Calculated properties

According to ωB97X-D3(BJ), gaseous BF2(NH2) (name: aminodifluoroborane) has a zero point energy (ZPE) of 1.003 eV, a lowest normal-mode frequency (harmonic) of 377 1/cm and a harmonic wavenumber of the highest-frequency mode of 3753 1/cm.

According to r²SCAN, a near-interface oxygen vacancy at Al2O3/4H-SiC(0001) (Al2O3/4H-SiC interface #2 (C-face, (000-1)), 1.8 Å on the amorphous Al2O3 side, bonded to 3 Al) (remark: one site in one model; the same calculation in HSE06 missed its lab check) has a U_eff (q = 0) of 1.24 eV.

According to rev-vdW-DF2//r2SCAN+rVV10, O2 on bare tetragonal rutile SnO2(110) (associative (non-dissociative) adsorption at 0.78 nm⁻²) (remark: not checked against measurements; depends on the slab's thickness) has an adsorption energy (negative if bound) of -0.23 eV.

According to ωB97X-D3(BJ), gaseous W(NMe2)⁻ (quintet, anion of: (dimethylamido)tungsten) has a zero point energy (ZPE) of 2.175 eV.

According to transition-state theory on rev-vdW-DF2//r2SCAN+rVV10, the reaction MoO2Cl2 → MoO2Cl* + Cl* at a full inhibitor layer of pyrrole (bound by pyrrole → C4H4N* + ½ H2; 4.6 per nm²), less one molecule per cell, on Mo(110) (clean surface) (1.54 nm² supercell, gas pressure 10 Pa) (remark: not checked against measurements; from a constrained structure, not a true saddle; the inhibitors move aside, over an unknown barrier; the product can fall back, so it assumes a further step that takes 1 s; with estimated vibrations) has a base-10 logarithm of the per-site net rate in s⁻¹ at 250 °C, assuming no competing reactions of -18.9, a base-10 logarithm of the per-site net rate in s⁻¹ at 400 °C, assuming no competing reactions of -14.7 and a base-10 logarithm of the per-site net rate in s⁻¹ at 550 °C, assuming no competing reactions of -12.0.

At the rev-vdW-DF2 level, the surface reaction AlH2I* → AlH2* + I* on the Al-terminated γ-TiAl(110) surface (remark: this method puts whole depositions too far uphill; a bond is so stretched that an adsorbate may be little more than its pieces) shows a surface reaction energy ΔE, each adsorbate in its own cell of 0.37 eV.

At the ωB97M-V//PBE0-D3(BJ) level, the gas-phase reaction [Mg(SMe)2]2 → 2 Mg(SMe)2 (remark: not checked against measurements) shows a heat of dissociation at 298 K of 210.2 kJ mol⁻¹, a Gibbs free energy change of the reaction at 298 K and 1 bar of 148 kJ mol⁻¹, a Gibbs free energy change of the reaction at 500 K and 1 bar of 107 kJ mol⁻¹ and a Gibbs free energy change of the reaction at 700 K and 1 bar of 69 kJ mol⁻¹.

At the r²SCAN level, the bcc W(110)/TiN(111)/bcc W(110) junction with 7 atomic layers of Ti-terminated rock-salt TiN (listed bottom to top, 10:9:10 surface-cell match, strain ≤ 1.3%, close-packed rows parallel) (remark: this method missed its lab check; an idealized interface) shows an interfacial adhesion energy of the top W on TiN of 5.47 J/m².

At the r2SCAN+rVV10//rev-vdW-DF2 level, the elementary step cyclo[C(CH3)CH2CH2CH2CH]* → cyclo[C(CH3)CH2CH2CHCH]* + H* over Si-terminated PtSi(011) (lattice parameters b < a < c) (remark: the same calculation in rev-vdW-DF2 missed its lab check; the saddle is mainly another motion than the bond's breaking) shows an Ea from the adsorbed reactant of 1.30 eV and an Ea,app (from the gas-phase reactant) of -0.80 eV.

At the RPBE level, an O vacancy near the interface of amorphous SiO2 on amorphous InGaZnO4 (model 2) (0.5 Å into the amorphous InGaZnO4 from interface 2, total charge 0, reaction: among the atoms of the O vacancy + H2, a step that breaks In-Si, Zn-O and H-H and forms In-O, In-O, In-O, In-H, Zn-O, Zn-O and Si-H) (remark: one path at one site in one model; not checked against measurements) shows an EIS relative to neutral site + H2(g) of 0.71 eV and a relative energy of the final state (zero: separated neutral site and H2 gas molecule) of -0.18 eV.

According to r²SCAN, Al on Ni's site in amorphous Ni50Zr50 (mean over sites) (remark: not checked against measurements; a learned potential made the glass; only 2 sites gave a value; sites were chosen for an easy hop of the host's atom) has a jump barrier into an adjacent nickel vacancy of 0.45 eV.

At the r2SCAN ΔSCF level, an O atom (of a hydroxyl; neighbours Ga at 1.88 Å (which has 4 O), In at 2.15 Å (5 O); H at 0.993 Å; 0.99 Å from the defect) at an O vacancy holding two H (charge +2; as one H on metal and a hydroxyl; the missing O was bonded to 2 In and 2 Zn; nearest metals Zn at 1.9 Å, Zn at 2.0 Å, In at 2.3 Å, In at 2.7 Å and Ga at 3.5 Å) in low-density amorphous structure of InGaZnO4 at 5.24 grams per cubic centimetre (remark: a learned potential made the glass; without the cell's charged background, about 0.2 eV higher per unit of positive charge) shows an O 1s XPS binding energy shift vs. the mean over O atoms in the defect-free film of 1.09 eV.

At the rev-vdW-DF2 level, the reaction Hacac* → acac* + H* on Al-terminated RuAl(100) (Hacac: acetylacetone (enol), acac: acetylacetonate) (remark: not checked against measurements) shows a surface reaction energy ΔE, each adsorbate in its own cell of -0.04 eV.

According to harmonic transition-state theory on RPBE//rev-vdW-DF2, the reaction Rh(acac)(CO)2* → Rh(CH3C(O)CHC(CH2)O)(CO)2* + H* on Rh(111) precovered with 1.3 acac per nm² (1.57 nm² cell, acac: acetylacetonate) (remark: may be too fast, as any rise to the separated fragments isn't counted) has a log10 k_fwd (s⁻¹) at 200 °C of 7.4, a log10 k_fwd (s⁻¹) at 300 °C of 8.3, a log10 k_fwd (s⁻¹) at 400 °C of 9.0 and a log10(reaction probability per collision from the gas) at 300 °C, site blocking by the layer ignored of -10.0.

At the ωB97X-D3(BJ) level, gaseous InCl(NEt2)⁺ (singlet, cation of: chloro(diethylamido)indium) (remark: the ion is at best metastable) shows a zero point energy (ZPE) of 3.815 eV.

At the LAK + Boltzmann transport with a constant mean free path level, Au2TiAl (Fm-3m) (relaxed using the r2SCAN functional) (remark: the same calculation in r2SCAN missed its lab check; the lattice has imaginary phonons at 295 K in one or more functionals) shows an ordinary Hall coefficient for ωcτ ≪ 1 at 295 K (RH < 0 for electrons) of -3.86 ×10⁻¹⁰ m³/C.

At the GGA-PBEsol level, CdZrO3 perovskite (R3c, stress-free, axes apc ≤ bpc ≤ cpc) (remark: not checked against measurements) shows a mean Zr polar displacement along the a axis of 0.104 angstrom, a site-averaged Zr polar displacement δb of 0.104 angstrom, an average polar shift of Zr in the c direction of 0.104 angstrom and an ionic polarisation (point-charge model, formal valences) of 45.2 μC/cm2.

According to ωB97M-V//ωB97X-D3(BJ), the gas-phase dissociation GaH2Cl⁺ → GaH2 + Cl⁺ (remark: not checked against measurements) has an energy change on dissociation at 0 K of 6.86 eV.

At the r2SCAN-D4//ωB97X-D3(BJ) level, the gas-phase ion-pair formation e⁻ + HfCpBr2 → HfBr2⁺ + Cp⁻ + e⁻ (remark: not checked against measurements) shows a thermochemical reaction threshold ΔE(0 K) of 10.27 eV.

According to harmonic transition-state theory on RPBE//rev-vdW-DF2, the reaction H2O* + O* → 2 OH* on Si-terminated tetragonal MoSi2(112) has a log10 of the reverse rate constant in s⁻¹ at 300 °C, per site at unit coverages of -0.9.

According to rev-vdW-DF2//r2SCAN+rVV10, the etch step (*Si)2(*SiH)SiF + HF(g) + H2O(g) → (*Si)(*SiH)SiF2 + *SiH + H2O(g) (HF breaking the Si-Si back bond, with H2O as the proton's relay; biaxially strained by -2%) on Si(100)(2×1) with two H atoms per dimer (one on each Si) (simulation box with 1.14 nm² in-plane area) (remark: not checked against measurements) has a ΔE_ads of the co-adsorbed reactant pair (negative if favorable) of -0.82 eV, a relative energy of the separated products (separated reactants = 0) of -0.67 eV, a reaction energy from separated reactants to adsorbed products of -0.93 eV and a desorption energy E_des of the volatile product of 0.27 eV.

According to CCSD(T)//ωB97X-D3(BJ), H-atom loss on electron ionization of gaseous MoH2Cl2 (products: MoHCl2⁺ + H + 2 e⁻) (remark: not checked against measurements) has a thermochemical reaction threshold ΔE(0 K) of 11.23 eV.

At the LDA level, monoclinic (P21/c) Hf0.5Zr0.5O2 with La on 6.25% of the cation sites, Al on 6.25% of the cation sites and compensating vacancies on 3.12% of the O sites (stress-free, one quasi-random Hf14Zr14La2Al2O62 cell) (remark: not checked against measurements) shows a shortest edge length of the pseudo-cubic unit cell of 5.073 angstrom, a pseudocubic lattice parameter bpc, with apc ≤ bpc ≤ cpc of 5.152 angstrom and a longest pseudocubic lattice constant of 5.231 angstrom.

At the rev-vdW-DF2//r2SCAN+rVV10 level, the removal of one surface atom as H2O(g) on hydroxylated wurtzite ZnO(0001), with 5.6 bridging OH per nm², after adsorbing 7.4 HF per nm² (1.08 nm² cell) (remark: not checked against measurements; a rebuilt layer, which a real surface needn't reach; an upper bound; the polar slab has an unscreened field) shows a removal energy at the easiest site found, with any ligands taken from the surface of 0.74 eV.